1. Ta4VCrFe2 (P4/mmm): PET-OMat-S (machine-learned potential) isotropic shear modulus μ (Hill approximation) 75.28 GPa, Young's modulus (Voigt–Reuss–Hill average) 201.8 GPa, highest Gamma-point phonon wavenumber of the calculated cell 305.6 cm⁻¹, enthalpy of mixing ΔH_mix from the Pm3̄m end members Ta₂CrFe and Ta₂VFe 5.533 meV atom⁻¹, Poisson's ratio (Hill) 0.340, longitudinal sound velocity vl (polycrystalline) 4.847 km s⁻¹
2. La3Au3As2PH3 (R3): DFT (PBEsol) isotropic shear modulus μ (Hill approximation) 49.50 GPa, Young's modulus (Voigt–Reuss–Hill average) 125.7 GPa, highest Gamma-point phonon wavenumber of the calculated cell 1224 cm⁻¹, enthalpy of mixing ΔH_mix from the P3m1 end members LaAuAsH and LaAuPH -2.226 meV atom⁻¹, Poisson's ratio (Hill) 0.269, longitudinal sound velocity vl (polycrystalline) 4.105 km s⁻¹
3. InGa3P3Sb (Pm): DFT (r2SCAN) isotropic shear modulus μ (Hill approximation) 41.83 GPa, Young's modulus (Voigt–Reuss–Hill average) 104.7 GPa, Poisson's ratio (Hill) 0.251, calculated Vickers hardness (empirical relation) 6.316 GPa, longitudinal sound velocity vl (polycrystalline) 5.162 km s⁻¹, aggregate shear-wave velocity VS 2.975 km s⁻¹
4. FrCs3H4O4 (P1): PET-MAD-S 1.6 (machine-learned potential) isotropic shear modulus μ (Hill approximation) 12.28 GPa, Young's modulus (Voigt–Reuss–Hill average) 30.92 GPa, highest Gamma-point phonon wavenumber of the calculated cell 3588 cm⁻¹, enthalpy of mixing ΔH_mix from the Cmc21 end members FrHO and CsHO 6.995 meV atom⁻¹, Poisson's ratio (Hill) 0.260, longitudinal sound velocity vl (polycrystalline) 2.732 km s⁻¹
5. ordered Cd₀.₂Hg₀.₈Se₀.₂S₀.₂Te₀.₆ (Pm, no. 6): PET-MAD-S 1.6 (machine-learned potential) isotropic shear modulus μ (Hill approximation) 12.84 GPa, Young's modulus (Voigt–Reuss–Hill average) 34.90 GPa, highest Gamma-point phonon wavenumber of the calculated cell 245.1 cm⁻¹, enthalpy of mixing ΔH_mix from the R3m end members CdHg₄Se₂Te₃ and CdHg₄S₂Te₃ -0.264 meV atom⁻¹, Poisson's ratio (Hill) 0.359, longitudinal sound velocity vl (polycrystalline) 2.841 km s⁻¹
6. Hf4ZrAl (P-6): PET-OMAD-S (machine-learned potential) isotropic shear modulus μ (Hill approximation) 50.41 GPa, Young's modulus (Voigt–Reuss–Hill average) 129.4 GPa, highest Gamma-point phonon wavenumber of the calculated cell 259.6 cm⁻¹, enthalpy of mixing ΔH_mix from the P6̄2m end members Hf₅Al and Zr₅Al -4.803 meV atom⁻¹, Poisson's ratio (Hill) 0.283, longitudinal sound velocity vl (polycrystalline) 3.880 km s⁻¹
7. GeRu₂Ta (I4/mmm, no. 139): PET-OMAD-S (machine-learned potential) isotropic shear modulus μ (Hill approximation) 88.79 GPa, Young's modulus (Voigt–Reuss–Hill average) 237.8 GPa, c11 324.8 GPa, c12 234.3 GPa, c13 183.3 GPa, c33 370.6 GPa
8. As₄OS₃ (P1, no. 1): rVV10 isotropic shear modulus μ (Hill approximation) 12.14 GPa, Young's modulus (Voigt–Reuss–Hill average) 31.30 GPa, highest Gamma-point phonon wavenumber of the calculated cell 468.9 cm⁻¹, Poisson's ratio (Hill) 0.290
9. Cu₆MgSc₅ (Immm, no. 71): PET-OMat-S (machine-learned potential) isotropic shear modulus μ (Hill approximation) 35.38 GPa, Young's modulus (Voigt–Reuss–Hill average) 92.72 GPa, Poisson's ratio (Hill) 0.310, longitudinal sound velocity vl (polycrystalline) 5.003 km s⁻¹, aggregate shear-wave velocity VS 2.623 km s⁻¹, elastic Debye temperature θD 339.9 K
10. AsCs₂H₄O₈P (C2, no. 5): SevenNet-l3i5 (machine-learned potential) isotropic shear modulus μ (Hill approximation) 9.45 GPa, Young's modulus (Voigt–Reuss–Hill average) 24.63 GPa, highest Gamma-point phonon wavenumber of the calculated cell 2434 cm⁻¹, enthalpy of mixing ΔH_mix from the Fdd2 end members CsH₂PO₄ and CsH₂AsO₄ 1.111 meV atom⁻¹, Poisson's ratio (Hill) 0.303, longitudinal sound velocity vl (polycrystalline) 3.212 km s⁻¹
11. Co₂Ir₃NiW₂ (Pm, no. 6): DFT (r2SCAN) isotropic shear modulus μ (Hill approximation) 151.9 GPa, Young's modulus (Voigt–Reuss–Hill average) 395.7 GPa, highest Gamma-point phonon wavenumber of the calculated cell 252.6 cm⁻¹, Poisson's ratio (Hill) 0.303, longitudinal sound velocity vl (polycrystalline) 5.499 km s⁻¹, aggregate shear-wave velocity VS 2.924 km s⁻¹
12. CaCu₃GeO₁₂Si₃ (R3̄, no. 148): DFT (PBEsol) isotropic shear modulus μ (Hill approximation) 159.1 GPa, Young's modulus (Voigt–Reuss–Hill average) 393.8 GPa, highest Gamma-point phonon wavenumber of the calculated cell 756.0 cm⁻¹, largest atomic spin magnetic moment 0.621 μ_B, enthalpy of mixing ΔH_mix from the Im3̄ end members CaCu₃Ge₄O₁₂ and CaCu₃Si₄O₁₂ 6.248 meV atom⁻¹, Poisson's ratio (Hill) 0.238
13. Sc6GaN7 (I4/mmm): DFT (PBEsol) isotropic shear modulus μ (Hill approximation) 156.8 GPa, Young's modulus (Voigt–Reuss–Hill average) 377.3 GPa, c11 428.0 GPa, c12 84.80 GPa, c13 119.6 GPa
14. ordered Cd₀.₅Hg₀.₅S₀.₅Se₀.₅ (Cm, no. 8): Stillinger-Weber (force field) isotropic shear modulus μ (Hill approximation) 27.91 GPa, Young's modulus (Voigt–Reuss–Hill average) 72.25 GPa, highest Gamma-point phonon wavenumber of the calculated cell 350.1 cm⁻¹, enthalpy of mixing ΔH_mix from the R3m end members Hg₂SSe and Cd₂SSe -1.482 meV atom⁻¹, Poisson's ratio (Hill) 0.294, longitudinal sound velocity vl (polycrystalline) 3.790 km s⁻¹
15. As₂Au₃KNa₂ (R3̄m, no. 166): PET-OMAD-S+D3(BJ) (machine-learned potential) isotropic shear modulus μ (Hill approximation) 18.28 GPa, Young's modulus (Voigt–Reuss–Hill average) 47.79 GPa, c11 66.71 GPa, c12 30.78 GPa, c13 26.29 GPa, c33 71.32 GPa
16. Al₄GaInP₃Sb₃ (Pm, no. 6): DFT (PBEsol) isotropic shear modulus μ (Hill approximation) 34.39 GPa, Young's modulus (Voigt–Reuss–Hill average) 87.51 GPa, highest Gamma-point phonon wavenumber of the calculated cell 419.2 cm⁻¹, enthalpy of mixing ΔH_mix from the Pmm2 end members GaAl₅P₃Sb₃ and GaIn₅P₃Sb₃ 5.478 meV atom⁻¹, Poisson's ratio (Hill) 0.273, calculated Vickers hardness (empirical relation) 5.192 GPa
17. AgAs₃Sn₂ (Cc, no. 9): DFT (PBEsol) isotropic shear modulus μ (Hill approximation) 19.98 GPa, Young's modulus (Voigt–Reuss–Hill average) 53.65 GPa, Poisson's ratio (Hill) 0.343, longitudinal sound velocity vl (polycrystalline) 3.801 km s⁻¹, aggregate shear-wave velocity VS 1.860 km s⁻¹, elastic Debye temperature θD 206.5 K
18. Fe₂NiPt (I4/mmm, no. 139): PET-OMat-S (machine-learned potential) isotropic shear modulus μ (Hill approximation) 87.57 GPa, Young's modulus (Voigt–Reuss–Hill average) 225.3 GPa, c11 222.5 GPa, c12 137.3 GPa, c13 140.9 GPa, c33 322.8 GPa
19. Ba₄Ca₅Sr₄ (I4/m, no. 87): PET-OMAD-S (machine-learned potential) isotropic shear modulus μ (Hill approximation) 6.18 GPa, Young's modulus (Voigt–Reuss–Hill average) 15.79 GPa, Poisson's ratio (Hill) 0.277, longitudinal sound velocity vl (polycrystalline) 2.652 km s⁻¹, aggregate shear-wave velocity VS 1.474 km s⁻¹, elastic Debye temperature θD 133.2 K
20. AuFeSb₄ (P2/m, no. 10): SevenNet-l3i5 (machine-learned potential) isotropic shear modulus μ (Hill approximation) 19.27 GPa, Young's modulus (Voigt–Reuss–Hill average) 53.43 GPa, Poisson's ratio (Hill) 0.387, longitudinal sound velocity vl (polycrystalline) 3.460 km s⁻¹, aggregate shear-wave velocity VS 1.487 km s⁻¹, elastic Debye temperature θD 174.6 K
21. Mg₃MoN₃ (Cmcm, no. 63): PET-OMAD-S (machine-learned potential) isotropic shear modulus μ (Hill approximation) 67.72 GPa, Young's modulus (Voigt–Reuss–Hill average) 171.6 GPa, Poisson's ratio (Hill) 0.267, longitudinal sound velocity vl (polycrystalline) 7.109 km s⁻¹, aggregate shear-wave velocity VS 4.010 km s⁻¹, elastic Debye temperature θD 582.0 K
22. Ba3Mg6Pt3AgAu2 (Fmm2): MACE-MPA-0 (machine-learned potential) isotropic shear modulus μ (Hill approximation) 20.12 GPa, Young's modulus (Voigt–Reuss–Hill average) 52.45 GPa, highest Gamma-point phonon wavenumber of the calculated cell 251.1 cm⁻¹, enthalpy of mixing ΔH_mix from the I4mm end members BaMg₂PtAu and BaMg₂PtAg -0.181 meV atom⁻¹, Poisson's ratio (Hill) 0.303, longitudinal sound velocity vl (polycrystalline) 3.112 km s⁻¹
23. Co2Pt3Ni4 (C2/m): EAM (force field) isotropic shear modulus μ (Hill approximation) 57.61 GPa, Young's modulus (Voigt–Reuss–Hill average) 157.9 GPa, Poisson's ratio (Hill) 0.370, longitudinal sound velocity vl (polycrystalline) 4.396 km s⁻¹, aggregate shear-wave velocity VS 1.994 km s⁻¹, elastic Debye temperature θD 292.8 K
24. Br₃KSr (R3̄, no. 148): MACE-MPA-0 (machine-learned potential) isotropic shear modulus μ (Hill approximation) 5.14 GPa, Young's modulus (Voigt–Reuss–Hill average) 13.79 GPa, c11 23.04 GPa, c12 12.61 GPa, c13 10.64 GPa, c33 17.94 GPa
25. Fe₅Ge (P3̄m1, no. 164): SevenNet-0 (machine-learned potential) isotropic shear modulus μ (Hill approximation) 40.99 GPa, Young's modulus (Voigt–Reuss–Hill average) 111.3 GPa, c11 213.5 GPa, c12 101.1 GPa, c13 80.40 GPa, c33 223.3 GPa
26. BaBiCu (P6̄m2, no. 187): PET-MAD-S 1.6 (machine-learned potential) isotropic shear modulus μ (Hill approximation) 27.91 GPa, Young's modulus (Voigt–Reuss–Hill average) 69.59 GPa, c11 91.48 GPa, c12 29.63 GPa, c13 24.37 GPa, c33 75.26 GPa
27. Mo₂N₃Zr (P6₃/mcm, no. 193): PET-OMat-S (machine-learned potential) isotropic shear modulus μ (Hill approximation) 156.4 GPa, Young's modulus (Voigt–Reuss–Hill average) 397.4 GPa, c11 410.6 GPa, c12 184.1 GPa, c13 208.9 GPa, c33 633.8 GPa
28. Co₆MnP₄ (P6̄m2, no. 187): DFT (r2SCAN) (remark: doubtful) isotropic shear modulus μ (Hill approximation) 104.8 GPa, Young's modulus (Voigt–Reuss–Hill average) 269.9 GPa, c11 366.6 GPa, c12 133.9 GPa, c13 143.7 GPa, c33 336.6 GPa
29. ordered Sn₀.₂Ge₀.₄Si₀.₄ (C2/m, no. 12): MACE-MPA-0 (machine-learned potential) isotropic shear modulus μ (Hill approximation) 32.20 GPa, Young's modulus (Voigt–Reuss–Hill average) 83.23 GPa, Poisson's ratio (Hill) 0.292, calculated Vickers hardness (empirical relation) 4.862 GPa, longitudinal sound velocity vl (polycrystalline) 4.997 km s⁻¹, aggregate shear-wave velocity VS 2.707 km s⁻¹
30. AgCd₂Cu₃I₈ (C2, no. 5): PET-OMat-S (machine-learned potential) isotropic shear modulus μ (Hill approximation) 7.54 GPa, Young's modulus (Voigt–Reuss–Hill average) 19.44 GPa, highest Gamma-point phonon wavenumber of the calculated cell 137.1 cm⁻¹, enthalpy of mixing ΔH_mix from the I4̄2m end members Ag₂CdI₄ and Cu₂CdI₄ 3.017 meV atom⁻¹, Poisson's ratio (Hill) 0.288, longitudinal sound velocity vl (polycrystalline) 2.225 km s⁻¹
31. AgAl₄Cu₂ (I4mm, no. 107): PET-MAD-S 1.6 (machine-learned potential) isotropic shear modulus μ (Hill approximation) 27.02 GPa, Young's modulus (Voigt–Reuss–Hill average) 74.21 GPa, c11 160.1 GPa, c12 66.04 GPa, c13 73.64 GPa, c33 133.1 GPa
32. ordered OsSi₀.₅Ge₀.₅ (P2₁, no. 4): SevenNet-0 (machine-learned potential) isotropic shear modulus μ (Hill approximation) 39.59 GPa, Young's modulus (Voigt–Reuss–Hill average) 111.7 GPa, highest Gamma-point phonon wavenumber of the calculated cell 398.7 cm⁻¹, enthalpy of mixing ΔH_mix from the P213 end members OsGe and OsSi -18.27 meV atom⁻¹, Poisson's ratio (Hill) 0.410, longitudinal sound velocity vl (polycrystalline) 4.305 km s⁻¹